Simulation summary

full-Heusler Ni2HfSn (Fm-3m) was studied in DFT-r2SCAN, where its shear modulus equals 56 GPa and its Young's modulus equals 152 GPa. In₂FeLiO₅ (P3m1, no. 156) was studied in r2SCAN+U, where its net moment equals 0.00 μB/atom. Within r2SCAN+D4, Zr3Rh2IrBi3 (Imm2) is found to have a net moment of 0.00 μB/atom. Within DFT-HSE06, AlMg₂AgS₄ (Pmn2₁, no. 31) is found to have a calculated band gap of 3.80 eV. Cs2PtAu2(CN)4 (P-1) was studied in r2SCANh, where its calculated least direct gap equals 2.89 eV, its calculated band gap with spin-orbit coupling equals 2.67 eV, its density equals 5.35 g/cm³ and its energy above competing phases equals 167 meV/atom. Within DFT-r2SCAN, Pd2FeAl (I4/mmm) is found to have a net moment of 0.00 μB/atom. RuMnBr₆ (R-3, no. 148) was studied in r2SCAN+U+rVV10, where its calculated band gap equals 0.00 eV. Within r2SCAN+rVV10, TlF (P-43m, no. 215) is found to have a net moment of 0.00 μB/atom.